Compound; Symmetry; Case; Theory; Result
K2SnCl4·H2O; Pnma; (001) surface plane, top layer half a layer of Cl, then H (out of HO), Sn, O (out of HO), H, half a layer of Cl, 2 K, 2 Cl, 2 Cl, 2 K, 2 Cl, H, HO, Sn, Sn, HO, H, 2 Cl and 2 K, from the bulk band edges; HSE06; CBM depth below vacuum 1.9 eV
cubic O3Y2; Ia-3; hydrogen–calcium defect pair (H_i–Ca_Y); HSE06; "(+/0) charge transition level above the VBM 0.39 eV; (+/0) charge transition level below the CBM 5.27 eV; (0/2−) charge transition level above the VBM 3.87 eV; (0/2−) charge transition level below the CBM 1.79 eV"